First-principles data

1. TiNbO4 in Cmmm: GGA-PBE calculated density 4.993 g cm⁻³, mean distance to the closest neighbouring atom 2.006 angstrom, cell length a 6.682 angstrom, unit-cell edge length b 6.819 angstrom, lattice constant c 2.989 angstrom, mean distance d_avg of the 6 nearest atoms from the Ti site 1.999 angstrom